Simulation summary

PBEsol gives CsHgSe (cesium mercury selenide) (Cmcm) (remark: without LO-TO splitting) a maximum zone-center phonon frequency (no LO-TO splitting) of 147 cm^-1. WC predicts that GeBiSbTe4 (I-4m2) has an atomic volume of 31.8 Å³/atom. r²SCAN+rVV10 predicts that ordered PbS$_{0.25}$Se$_{0.75}$ (Pmm2) (initial symmetry Pm) has an E$_{f}$ of -0.68 eV per atom. vdW-DF-cx predicts that CrFePtPd (Pmm2) has an average DOS within approximately ±0.4 eV of the Fermi level of 0.940 states/eV per atom and a largest single-site spin moment (m$_{max}$) of 2.874 μ_B. PET-OMat-S (machine-learned potential) gives BaN$_{2}$ (barium pernitride) (C2/c) (ε_[100] = -3.6%, uniaxial) an E$_{strain}$ of 2.532 meV atom⁻¹ and a uniaxial tensile stress (negative in compression) of -1.200 GPa. GW (G0W0 from PBEsol) gives ordered SnS$_{1.5}$Se$_{0.5}$ (Pm) a theoretical energy gap of 1.54 eV. PBEsol predicts that I$_{3}$NNa$_{6}$ (Fm$\bar{3}$m) has an atomic volume of 29.9 Å³/atom. PET-OMat-S (machine-learned potential) predicts that Sr$_{2}$TiCrO$_{6}$ (strontium titanium chromium oxide) (P4/mmm) (biaxial ε$_{∥}$ = -0.75%, (001) plane) has an atomic volume of 11.9 Å³/atom.